First-principles data

Crystal, Symmetry, Case, Functional, Remark, Result
ordered Hf0.2Zr0.8O2, I4/mmm, biaxially strained by -2.25% in the (001) plane, DFT-PBEsol, -, "reciprocal of the direction-averaged inverse hole effective mass 0.724 m_e; strain energy per atom 22.90 meV per atom; average in-plane normal stress (+ tensile, − compressive) -15.19 GPa"
ordered In0.8Al0.2P, R3m, [0001] axis strained uniaxially by -2%, r2SCAN+rVV10, -, reciprocal of the direction-averaged inverse hole effective mass 0.230 m_e
SrYGaO4, I4mm, -, DFT-PBEsol, -, reciprocal of the direction-averaged inverse hole effective mass 1.661 m_e
Cu2InAlTe4, I-4, -, DFT (LDA), -, reciprocal of the direction-averaged inverse hole effective mass 0.139 m_e
BaTiO3, C222_1, [001] axis strained uniaxially by +1%, WC, -, reciprocal of the direction-averaged inverse hole effective mass 1.777 m_e
MoSSe, -, 2D form, vdW-DF-C09, -, reciprocal of the direction-averaged inverse hole effective mass 0.672 m_e
rhombohedral Al4C3, -, biaxially strained by +4.5% in the (0001) plane, revPBE, -, "reciprocal of the direction-averaged inverse hole effective mass 0.659 m_e; strain energy per atom 52.51 meV per atom; average in-plane normal stress (+ tensile, − compressive) 14.67 GPa"
SbNbC2, -, "2D form, +1.2% in-plane uniaxial strain perpendicular to the shortest lattice vector", DFT-PBE, -, reciprocal of the direction-averaged inverse hole effective mass 0.666 m_e
Pb3STe2, I4/mmm, biaxially strained by +1.6% in the (001) plane, DFT (LDA), doubtful, reciprocal of the direction-averaged inverse hole effective mass 0.228 m_e
MgZnSiGeO6, R3, biaxially strained by -1.5% in the (0001) plane, DFT-PBEsol, doubtful, reciprocal of the direction-averaged inverse hole effective mass 1.950 m_e
ordered CsCl0.5Br0.5, R-3m, -, DFT-PBEsol, doubtful, reciprocal of the direction-averaged inverse hole effective mass 1.886 m_e
MgCd5S6, P31m, -, DFT-r2SCAN, -, reciprocal of the direction-averaged inverse hole effective mass 0.499 m_e